Simulation summary

C₁₈H₂₀O₈P₂Pb (#5) | r2SCAN + SOC | spin splitting ΔE_VB 0.00 meV | conduction-band spin splitting 2 meV
SnTeSe₄ (#12) | r2SCAN + SOC | spin splitting ΔE_VB 0.00 meV | coefficient α of the SOC-induced valence-band spin splitting 0.00 eV Å | conduction-band spin splitting 0.00 meV | conduction band spin splitting parameter α_c 0.00 eV Å